First-principles data

At the rev-vdW-DF2//r²SCAN+rVV10 level, WF6 adsorbed on GaN(0001), with three F for every four top Ga atoms (coverage 0.95 per nm², intact) (remark: not checked against measurements; the slab has an unscreened polarization field; a bond of the surface opens) shows an adsorption energy (negative if bound) of -0.69 eV. According to r²SCAN, Si on Y's site next to a vacancy of O in cubic Y2O3 [Ia-3] (charge +3, C1 symmetry, local vibrational mode: the 3rd highest of 4, mainly a stretch of O-Si) (remark: its lab check passed, but had no case like this) has an isotope shift of the harmonic wavenumber (³⁰Si in place of ²⁸Si at the defect's Si) of -6.6 cm-1 and an isotope shift of the harmonic wavenumber (¹⁸O in place of ¹⁶O at an O 1.69 Å from the defect's Si) of -30.3 cm-1. According to r²SCAN on HSE06 geometries, a Sc–Si defect pair (Sc_Hf–Si_Hf) in HfZrO₄ [Pc, no. 7] (polar orthorhombic phase, Hf and Zr in alternate (001) planes, charge 0, spin 1/2, about C1 symmetry, nucleus: O with 1 Si at 1.76 Å, 1 Zr at 2.50 Å and 1 Sc at 2.80 Å, with the most spin) (remark: a lower, rearranged state exists; in a test radical the isotropic part was over 25% off the all-electron value) has an isotropic ¹⁷O hyperfine coupling a of -90.5 MHz and an axial ¹⁷O hyperfine coupling b (A∥ = a + 2b) of -108 MHz. At the rev-vdW-DF2 level, SiICH₃* dissociation to CH₃* and SiI* on the silicon-terminated (021) surface of C49-phase TiSi₂ (a < c < b setting) (remark: not checked against measurements) shows a reaction energy (each species adsorbed separately) of -0.46 eV. At the optB88-vdW on rev-vdW-DF2 geometries level, an ordered monolayer of the carboxylic acid C5H10O2 (R-COOH → RCOO* + H*, R = butyl, H* on a surface anion) on bare tetragonal SrTiO3(001), SrO-ended (3.3 molecules per nm², 1 per cell) (remark: not checked against measurements) shows a reaction energy per molecule (from the uncoated surface and the gas, negative if favourable) of -2.78 eV. At the r²SCAN level, Na on Si's site in NiSi2 [Fm-3m] (remark: not checked against measurements) shows a solution energy (against bulk Na and bulk Si) of 0.88 eV. According to r²SCAN + defect scattering theory, an O–vacancy defect pair (Oᵢ–V_Al) in AuAl [P2₁/m, no. 11] (aluminum vacancy on the 2e site, nearest neighbour Au at 2.61 Å, β = 92°) (remark: not checked against measurements; only metastable, as the same atoms are lower as a pair) has a residual resistivity in the dilute limit (averaged over directions) of 29.6 μΩ cm per at.%, a residual resistivity in the dilute limit (along a) of 45.7 μΩ cm per at.%, a residual resistivity in the dilute limit (along b) of 27.6 μΩ cm per at.% and a residual resistivity in the dilute limit (along c) of 15.6 μΩ cm per at.%. At the r²SCAN+rVV10 level, the etch step (*N)2SiF2 + HF(g) + HF(g) → (*N)SiF3 + *NH + HF(g) (HF breaking the Si-N back bond, with a second HF as the proton's relay; once the site has reacted with 1 HF; the site also has a dative bond to *NH2) on (0001)-oriented β-Si₃N₄ capped with F and NH at respective areal densities of 6.0 and 6.0 per nm² (supercell cross-section 1.50 nm²) (remark: this method missed its lab check on barriers; a higher saddle may lie on the way; a lower path may exist) shows an activation barrier (from the adsorbed state) of 1.44 eV and a transition-state energy (relative to the separated reactants) of 0.25 eV. According to r²SCAN, CoSi₂(111) (Si-terminated)/WC-type TaN(0001) (Ta-terminated) CSL interface with S in place of Co (solute at an Co site, 1.8 Å from the interface plane, 0.86 nm² of interface per solute atom, matching 7:12 surface unit cells, rotated 10.9°, TaN at -2.2% and -2.2% strain) (remark: not checked against measurements; an idealized interface, with no sites tried inside the TaN) has a segregation energy from a substitutional site in bulk CoSi2 (negative if bound) of 0.62 eV. At the r²SCAN+rVV10 level, the band of the Si-O stretch of OH bonded to Si (mixed with the motion of the slab's own bonds; the lower in wavenumber of 2 such; 2 modes per cell) at the reacting site after the step O-SiMe3* + SiCl4 → O-SiCl3* + SiMe3Cl (earlier: SiMe3(NMe2) binds at O-H and loses NMe2 as HNMe2) on α-cristobalite SiO₂(101) surface with 4.9 single silanol groups per nm² (supercell cross-section 1.6 nm²) (remark: such values missed their lab check in r2SCAN+rVV10; the product may have lower forms) shows a harmonic wavenumber (intensity-weighted mean) of 945 cm-1 and a harmonic wavenumber with D in place of H of 922 cm-1. At the PBEsol + Landauer transport level, zinc at the symmetric [-111] tilt boundary Σ7 (321) of bcc molybdenum (substitutional (Mo replaced), solute loading 5.38 atoms per nm²) (remark: the same calculation in r2SCAN missed its lab check on pure metals' clean boundaries; may not be converged) shows a specific resistance added to the clean boundary's of 0.378 fΩ m², a specific resistance of 1.12 fΩ m², a mean electron reflection probability of 57.9 % and a Landauer conductance per area of 0.5189 ×10¹⁵ S/m². At the r²SCAN level, a Ga atom (bonded to 3 O; to 4 O without the defect; 2.36 Å from the defect) at an O vacancy holding one H (charge +1; as H on metal; the missing O was bonded to 1 In and 2 Ga; nearest metals Ga at 1.9 Å, In at 2.1 Å, Ga at 2.4 Å, Zn at 2.8 Å and In at 3.6 Å) in amorphous In-Ga-Zn-O (In:Ga:Zn = 1:2:1) (remark: such values missed their lab check; a learned potential made the glass) shows a quadrupole coupling C_Q of ⁷¹Ga of 64.1 MHz and a field-gradient asymmetry η of 0.20. According to r²SCAN-D4/SMD//B3LYP-D4, Si–Br bond scission by OH⁻(aq) in the Si(SiH₃)₃–Br cluster representing a halogen-etched Si surface (no added explicit water, 1 mol L⁻¹ etchant, direct reaction path bypassing any adduct) (remark: this method missed its lab check; no saddle was found, so a constrained structure stands in for it; with so few waters the separated reactants lie too high, so the etchant seems too reactive) has a Gibbs energy of the transition state relative to the separated reactants (Si-O forms and Si-Br breaks, 25 °C) of 17.3 kJ/mol. According to HISS, Se replacing a dangling-bond N atom whose three back-bonds go to Ga, near the SiO₂/GaN interface on the polar faces of GaN (interface 2 (SiO₂ on N-polar GaN(000-1)), 1.1 Å into the GaN) (remark: one site in one model; shallow levels aren't counted; its depth differs with its charge) has a stable charge with the Fermi level at the VBM of GaN of 2 e and a stable charge with the Fermi level at the CBM of GaN of 0.00 e. At the r²SCAN level, an O–H defect pair (O_N–Hᵢ) in c-BN (charge 0, C3v symmetry, atom: the defect's O, with 3 B as neighbours) shows a single-atom (Einstein) wavenumber (stiffest axis, with all other atoms held) of 694 cm-1, a single-atom (Einstein) wavenumber (middle axis, with all other atoms held) of 684 cm-1 and a single-atom (Einstein) wavenumber (softest axis, with all other atoms held) of 597 cm-1. According to r²SCAN, hydrogen interstitial near the interface between monoclinic ZrO₂(001) and amorphous SiO₂ (1.5 Å from interface 1 in a-SiO₂, bonded to 1 O for q = +1 and to 1 Si for q = -1) (remark: one site in one model; includes a wider rearrangement of the stack; the H stays a proton, with its electrons on the stack's own atoms; not converged with the cell's size; its depth differs with its charge; the same calculation in HSE06 missed its lab check) has an effective correlation energy U (charge 0) of -1.81 eV.